Task: estimate the harmonic transition-state theory on RPBE//rev-vdW-DF2 result for the reaction Si2H6* → 2 SiH3* on Ir(111) precovered with 2.5 Me-amd per nm² (1.61 nm² cell, Me-amd: N,N'-dimethylacetamidinate) (remark: the path may rise further; any barrier to entering the layer is left out; only an estimate, as no saddle converged).
Answer: log10(reaction probability per collision from the gas) at 300 °C, site blocking by the layer ignored -18.7